| compound | symmetry | case | method | remark | result |
|---|---|---|---|---|---|
| La-doped ferroelectric HfO2 (Pca21, 12.5% cation substitution, 3.12% of O sites vacant for charge compensation) with dopants filling adjacent (001) cation planes one after another | - | unstrained Hf28La4O62 supercell | PBEsol | not checked against measurements; the polar phase is strongly distorted | average ion-clamped dielectric constant ε_∞ 5.08 |
| ferroelectric Pca2_1 ZrO2(001) film sandwiched between Ti-terminated TiN(111) electrodes under short-circuit conditions | - | 8 cation planes thick, rock-salt TiN strained to fit the film, abrupt single-domain model, polarization counted from cubic fluorite, with 1/2 H added for each outermost cation at its top interface, at the bottom electrode | r2SCAN+rVV10 | this method missed its lab check; a band edge is near the Fermi level in r2SCAN+rVV10, so carriers may spill into the film; includes any change in the interface's bonding | effective interfacial screening length 0.059 Å |
| reaction AlH(N(CH3)2)2* → Al(N(CH3)2)2* + H* on Al-terminated Ni2Al3(10-11) | - | - | optB88-vdW//rev-vdW-DF2 | this method puts whole depositions too far uphill | energy change of the surface reaction, each species adsorbed on its own 0.42 eV |
| (101) face of alpha-cristobalite SiO2 carrying 4.9 hydroxyls per square nanometre as single silanols | - | Ga atom (in C2H6Ga; bonded to H and C, and to 2 O of the surface) of the adsorbed product of the step O-GaEt2* → O-GaHEt* + CH2=CH2 (earlier: GaEt3 binds at O-H and loses Et as C2H6), surface coverage 0.61 nm⁻² | HSE06 ΔSCF on r2SCAN+rVV10 geometries | not checked against measurements; the product may have lower forms | core-electron binding-energy shift, Ga 2p3/2, relative to Ga bonded to 3 C in GaEt3 gas 0.51 eV |
| monoclinic ZrO2 | P21/c, #14 | Al-for-Zr substitution adjacent to an Al-for-Zr substitution, charge -1, spin 1/2, about C1 symmetry, nucleus: Zr with 7 O at 2.03 to 2.33 Å, 2.22 Å from the atom with the most spin | DD-PBE0 on HSE06 geometries | this charge is never the stable one; the isotropic part lacks core polarization | Zr-91 spin-dipolar hyperfine constant A_dip (A∥ = A_iso + 2A_dip) -1.59 MHz |
| GaP | - | Zn-for-Ga substitution adjacent to a Te-for-P substitution, lowest-energy structure taken separately for each charge | HSE06 | not checked against measurements | lowest eigenvalue of the elastic dipole tensor in charge state 0 (positive for lattice expansion) 7.3 eV; second-largest principal component of the elastic dipole tensor for charge state 0 (positive if the defect expands the lattice) 8.2 eV; highest principal component of the elastic dipole tensor, P_max (charge state 0, positive for expansion of the host) 8.2 eV |
| amorphous indium zinc oxide with an atomic In:Zn ratio of 2:1 | - | In atom (bonded to 5 O at 2.09 to 2.17 Å), non-defective cell, melt-quench realization 4 | r2SCAN | such values missed their lab check, which had only other elements; a learned potential made the glass | C_Q(¹¹⁵In) 247 MHz; EFG asymmetry parameter η 0.19 |
| bare AlN(10-10) | - | Ti atom (in C6H18N3Ti; bonded to 3 N, and to 2 N of the surface) of the adsorbed product of the step Ti(NMe2)4 → Ti(NMe2)3* + NMe2*, coverage 1.08 per nm² | r2SCAN ΔSCF on r2SCAN+rVV10 geometries | not checked against measurements; the product may have lower forms; less sure for a transition metal in a compound | initial-state part of the Ti 2p3/2 shift (relative to Ti bonded to 4 N in gaseous Ti(NMe2)4) 2.37 eV |
| Al(N(CH3)2)2(CH3) adsorbed on Al-terminated D023-ZrAl3(110) | - | - | detailed balance with unit sticking on optB88-vdW//rev-vdW-DF2 | the same calculation in rev-vdW-DF2 missed its lab check on binding energies | log10 k_des(200 °C) in s⁻¹ -8.9; log10 k_des(300 °C) in s⁻¹ -3.8; log10 k_des(400 °C) in s⁻¹ -0.3 |
| Mo thermal ALD on Mo(110) with a CpMoH(CO)3–H2 pulse sequence | - | doses: 10 Pa for 2 s then 100 Pa for 10 s, with 5 s purges | a mean-field microkinetic model on RPBE//rev-vdW-DF2 (worse than guessing on published processes) | this model missed its lab check; the model has no sink for the precursor's carbon, so any that stays limits growth; no growth of Mo, with solid C favoured; that may be false, as this functional puts deposition too far uphill | net growth per cycle (GPC) of Mo at 200 °C 0.036 atoms/nm² |
| baddeleyite-type HfO2 | - | Ta-for-Hf substitution adjacent to an In-for-Hf substitution, lowest-energy structure taken separately for each charge | HSE06 | the supercell may bias an open shell's anisotropy; not checked against measurements | (+1/0) charge transition level above the VBM at -1.5% hydrostatic volume change 0.352 eV; (+1/0) charge transition level above the VBM at +1.5% hydrostatic volume change 0.391 eV; (+1/0) charge transition level above the VBM at -2% biaxial strain in the (001) plane 0.417 eV; (+1/0) charge transition level above the VBM at +2% biaxial strain in the (001) plane 0.371 eV; CTL (+1/0) referenced to the valence band edge at -1% strain, uniaxial loading along [100] 0.376 eV; CTL (+1/0) referenced to the valence band edge at +1% strain, uniaxial loading along [100] 0.358 eV |
| one HF molecule on free-standing monolayer h-BN with a 13-atom hole (the three rings about one B) whose 9 rim atoms each carry one H | - | physisorbed configuration | HSE06-D3(BJ) on r2SCAN+rVV10 geometries | - | theoretical E_g at Γ (92-atom periodic sheet) 5.68 eV |
| amorphous In-Ga-Zn oxide (In:Ga:Zn = 5:1:3) | - | Ga atom (bonded to 4 O; 3.93 Å from the defect) at interstitial H (charge -1; as H on metal; nearest metals Zn at 1.7 Å, In at 1.9 Å, Zn at 2.5 Å, Ga at 2.9 Å and In at 3.2 Å) | LAK on r2SCAN geometries | such values missed their lab check; a learned potential made the glass; usually not the lowest form at this charge | gallium-71 quadrupolar coupling C_Q 20.7 MHz |
| H interstitial close to the Ge(001)/Al2O3 interface | - | 4.6 Å into the amorphous Al2O3 from interface 1, the upper (001) face of Ge against Al2O3, bonded to 1 O at charge +1, bonded to 2 Al at charge -1 | TASK | one site in one model; one charge is only metastable; includes a wider rearrangement of the stack; the same calculation in HSE06 missed its lab check | +1/-1 trap level above the germanium valence band edge 1.77 eV |
| amorphous indium gallium oxide with an atomic In:Ga ratio of 2:1 | - | In atom (bonded to 5 O and 1 H; to 6 O without the defect; 1.92 Å from the defect) at an O vacancy holding one H (charge -1; as H on metal; the missing O was bonded to 2 In and 1 Ga; nearest metals In at 1.9 Å, In at 2.0 Å, Ga at 2.8 Å, In at 3.4 Å and In at 3.4 Å) | HSE06 on r2SCAN geometries | such values missed their lab check, which had only other elements; a learned potential made the glass; it may ionize in a larger cell; metals trap two of the electrons, and in HSE06 such forms are almost never as stable as charge +1; includes a lasting rearrangement of the glass | C_Q(¹¹⁵In) -189 MHz |
| 8-formula-unit BaTiO3 perovskite supercell with 1 Ta substituted for Ti and 1 N for O | - | minimum-energy arrangement among those tried, cell and ions relaxed to zero stress, Cm, pseudocubic directions a ≤ b ≤ c, single-domain state, fixed cell, 0 K | r2SCAN+rVV10 with PBEsol's Born charges and ε∞ | this method missed its lab check; the cell is polar, so this may be a frozen ferroelectric's response | minimum principal static relative permittivity 34.6; middle eigenvalue of the static dielectric tensor 53.4; static dielectric constant ε_s (largest principal component) 64.7 |
| Si(NH2)(SiH3)2(NHSiH3) + H3PO4 reaction leading to SiH3(NH2) + Si(NH2)(SiH3)2(OP(O)(OH)2) in an aqueous medium | - | solutes in molecular (undissociated) form, 1 M in pure water, implicit solvation only | r2SCAN-D4/SMD//B3LYP-D4 | checked against only a few measurements | free energy of reaction ΔG_r (T = 25 °C) -48.3 kJ/mol |
| alpha-Al2O3 | - | La-for-Al substitution adjacent to a C-for-Al substitution, charge +1, C1 symmetry, local vibrational mode: the highest of 3 | r2SCAN | its lab check passed, but had no case like this | harmonic isotopic shift Δν relative to ¹²C on ¹³C labeling of the defect's C atom -42.0 cm^-1; harmonic wavenumber shift Δν for ¹⁸O-for-¹⁶O substitution at one oxygen atom 1.28 Å from the defect's carbon -12.9 cm^-1 |
| slab model of the monoclinic ZrO2 (001) surface (P21/c, free-standing, 6 cation layers) | - | 2×1, bare, 1 Ba for Zr and 1 O vacancy per cell (54 Å²), dopants in the cation layer just beneath the outermost one | r2SCAN on r2SCAN+rVV10 geometries | not checked against measurements; includes a lasting rearrangement of the host | Ba incorporation energy per Ba (rock-salt BaO in, monoclinic ZrO2 out) 0.610 eV per Ba; change in E_vac(dopant side) − E_vac(far side) due to doping -0.51 eV |
| proton dissociation step [Pd(C2H8N2)(H2O)2]^2+ <=> [Pd(C2H8N2)(OH)(H2O)]^+ + H^+ in water | - | ligand, in any protonation state: ethylenediamine | ωB97M-V/SMD//B3LYP-D4 with 12 explicit outer waters | this method missed its lab check; the method's mean absolute error on like measurements is 1.6 log units; a structure keeps a stray imaginary mode | acid dissociation constant (pKa) at 25 °C 5.5; Δ_rG⦵(25 °C) 31.4 kJ/mol |
| Au | Fm-3m | W on Au's site at the 1/2⟨110⟩ edge dislocation, Burgers vector 1/2⟨110⟩, line along ⟨112⟩, glide plane (111), one defect per 10.0 Å of line | RPBE on PBEsol geometries | the same calculation in r2SCAN missed its lab check in other metals; only the best place tried, as it's hardly bound or is repelled | binding energy to the dislocation (positive = attractive) 0.03 eV |
| a-ZrF4 | - | reaction Zr(NH3)* + NH3(g) → Zr(NH3)2* at a top Zr atom (originally bonded to 6 F), 1.39 nm² surface cell | r2SCAN+rVV10 | not checked against measurements; one site of one small amorphous model | reaction energy ΔE for taking up the ligand -1.39 eV |
| Ru(0001) (clean) | - | band of the O-C stretch of CH bonded to two C and O (mixed with the C-C stretch of CH3 bonded to C; rock of CH3 bonded to C; one mode per cell) at the reacting site after the step AlMe2(OiPr) → AlMe(OiPr)* + Me*, cell area 1.0 nm² | r2SCAN+rVV10 | the product may have lower forms | average bond length for the stretching mode 1.438 Å; Cartesian interatomic force constant along the bond 14.3 eV/Å²; contribution of the assigned motion to the band 49 % |
| zinc-blende GaAs | F-43m | Sn on Ga's site next to interstitial H, charge +1, spin 1/2, about C3v symmetry, nucleus: Ga with 4 As at 2.44 to 2.48 Å and 1 H at 2.74 Å, 4.1 Å from the atom with the most spin, mean of 3 alike | HSE06 | this charge is never the stable one; the isotropic part lacks core polarization | principal value of A(⁶⁹Ga) closest to zero 63.8 MHz; middle principal value of A(⁶⁹Ga) by magnitude 63.9 MHz; gallium-69 hyperfine parameter along the principal axis of strongest coupling 73.4 MHz |
| one Cr atom on free-standing monolayer 1H-MoS2 with two S vacancies, one in each face and as close as they can be, at 2% biaxial tension | - | where it lands | r2SCAN+rVV10 | this method missed its lab check | vertical distance from the sheet midplane 2.11 Å |
| unsupported (100) nanosheet comprising 6 cationic layers of orthorhombic Pca21-Hf0.5Zr0.5O2 | - | polar axis c, Hf and Zr in alternate planes, 1×2 cell, bare, doped with 1 N for O and 1 F for O per 51 Å² cell, dopants in the middle layers | LDA on r2SCAN+rVV10 geometries | not checked against measurements; the doped film is only metastable | N doping energy relative to HF and NH3 as reactants and H2O as product 1.872 eV per N |
| amorphous In-Ga-Zn oxide (In:Ga:Zn = 5:1:6) | - | In atom (bonded to 4 O and 1 H; to 5 O without the defect; 1.87 Å from the defect) at interstitial H (charge -1; as H on metal; nearest metals Zn at 1.7 Å, In at 1.9 Å, Zn at 2.2 Å, Zn at 3.3 Å and In at 3.5 Å) | r2SCAN | not checked against measurements; a learned potential made the glass; usually not the lowest form at this charge; without the cell's charged background, about 0.2 eV higher per unit of positive charge; with the core hole its sign may differ | In 1s BE shift (initial state only) vs. mean In BE of the defect-free film 0.02 eV; initial-state ΔBE(In 1s) vs. the same atom without the defect -0.53 eV |
| Al(111) (clean surface) | - | O atom (bonded to 3 Al of the surface) of reacted RuO4 (split into O3Ru (on Al) and O (on Al)), surface coverage 0.91 nm⁻² | RPBE ΔSCF on r2SCAN+rVV10 geometries | not checked against measurements; other products may be lower | O 1s binding energy shift relative to O bonded to Ru in gas-phase RuO4 (work function of the adsorbate-free surface added) -4.17 eV |
| Si on Ga's site with added H near the interface of Al2O3 on GaN(0001) | - | 3.5 Å into the GaN from interface 1, the Ga face, (0001), of GaN against Al2O3 | HISS | one site in one model; one charge is only metastable; the passivant doesn't stay bonded at the defect; its depth differs with its charge; the same calculation in HSE06 missed its lab check | ε(+2/+1) − E_VBM, GaN 4.32 eV |
| Si vacancy with added H near the interface of SiO2 on 4H-SiC(11-20) | - | 2.3 Å into the 4H-SiC from interface 1 | HISS | one site in one model; shallow levels aren't counted; the passivant doesn't stay bonded at the defect; the defect moves or rebonds away from this site; its rebonding leaves an atom further out short of a bond; its depth differs with its charge | trap charge state in equilibrium with E_F at E_v of 4H-SiC 2 e; lowest-formation-energy charge state at the 4H-SiC conduction band minimum -3 e |
| one Zr atom on suspended single-layer 1H-MoTe2 with one O substituting for Te on the upper side | - | at the saddle point for penetration through the sheet | r2SCAN+rVV10 | - | out-of-plane position relative to the sheet centre plane -2.80 Å; Q_B(Zr) 1.20 e; d_min(Zr–Te) 2.65 Å; d_min(Zr–Mo) 2.83 Å; E_def(sheet) 2.19 eV |
| Ge(100)-2×1 with the dangling bond of every dimer atom saturated by one H | - | etch step (*Ge)2(*GeH)GeF + HCl(g) → (*Ge)2GeClF + *GeH2 (HCl breaking the Ge-Ge dimer bond), 1.28 nm² surface cell | HSE06-D3(BJ)//r2SCAN+rVV10 with a ωB97M-V cluster correction | not checked against measurements | adsorption energy E_ads before reaction (negative = exothermic) -0.41 eV |